Al4Ni2RhIr [R-3m, rhombohedral], (11-20) surface, 10.4 Å slab | DFT-LDA | N(E) within ~0.2 eV of E_F: 0.433 states/eV per atom
Cu3Ni [P4/mmm, tetragonal], (110) surface, 5.3 Å slab | r2SCAN+rVV10 | N(E) within ~0.2 eV of E_F: 0.694 states/eV per atom
Fe3Y2Si [P63/mmc, hexagonal], (10-10) surface, 8.8 Å slab | HSE | N(E) within ~0.2 eV of E_F: 0.351 states/eV per atom | spin polarization ratio near the Fermi energy: -5.43 %
SrZn2Sn2 [P21/m], (100) surface, 18.7 Å film | r2SCAN+rVV10 | N(E) within ~0.2 eV of E_F: 0.255 states/eV per atom
BiIn5 [R32, rhombohedral], (10-10) surface, 6.6 Å slab | r2SCAN+SOC (remark: doubtful: the cells may differ in a second way, such as a distortion that only some of them made, so their differences needn't come from the stated change) | N(E) within ~0.2 eV of E_F: 0.415 states/eV per atom
Fe3Co2 [P4/mmm] | r²SCAN | N(E) within ~0.2 eV of E_F: 0.338 states/eV per atom | spin polarization ratio near the Fermi energy: -21.67 % | maximum local spin moment: 3.078 μ_B
Y6Al2N [Fm-3m], (111) surface, 5.5 Å film | HSE | N(E) within ~0.2 eV of E_F: 1.060 states/eV per atom
Pt3Zn2 [P4/mmm], (110) surface, 4.0 Å film | DFT-LDA | N(E) within ~0.2 eV of E_F: 0.607 states/eV per atom
CoLa2Ba [R-3m, rhombohedral], (11-20) surface, 6.0 Å slab | GGA-PBEsol | N(E) within ~0.2 eV of E_F: 1.261 states/eV per atom
RhIr8, (100)-oriented film, ~8 Å slab cut parallel to {110} of the cubic parent structure, with Ni occupying the outermost Ir sites | vdW-DF-cx | N(E) within ~0.2 eV of E_F: 1.524 states/eV per atom | spin polarization ratio near the Fermi energy: -4.20 % | maximum local spin moment: 0.362 μ_B
TaVW4 [P4/mmm], (110) surface, 8.9 Å film | HSE | N(E) within ~0.2 eV of E_F: 0.517 states/eV per atom
MgSrGe3 [Cmcm, orthorhombic], (001) surface, 8.1 Å slab | HSE | N(E) within ~0.2 eV of E_F: 0.237 states/eV per atom
InAu2Sb [P-6m2] | GGA-PBEsol | N(E) within ~0.2 eV of E_F: 0.335 states/eV per atom | mean Fermi speed: 9.639 10⁵ m/s
GaPd2Sc2 [Immm, orthorhombic], (100) surface, 8.5 Å slab | AM05 | N(E) within ~0.2 eV of E_F: 0.767 states/eV per atom
W5Ta [C2/m, monoclinic], (100) surface, 4.8 Å slab | r²SCAN | N(E) within ~0.2 eV of E_F: 1.342 states/eV per atom
InGa3PSb3 [P1], (010) surface, 6.4 Å film | GGA-PBEsol | N(E) within ~0.2 eV of E_F: 0.073 states/eV per atom